Computed values

S4SnZr [P-4m2, tetragonal] by DFT (PBEsol) -> formation energy -0.82 eV/atom
Al2Na2PbSi [P4mm, tetragonal] by revPBE (remark: doubtful: it includes the strain energy of another functional's geometry) -> formation energy -0.04 eV/atom
YAlO3 [R-3c] by DFT (PBE) -> calculated smallest direct gap 5.097 eV
Ti2CN [Pmm2], +2.4% biaxial strain in the (100) plane by PW91 -> density of states within about 0.2 eV of the Fermi level 0.746 states/eV per atom, mean Fermi velocity 2.173 10⁵ m/s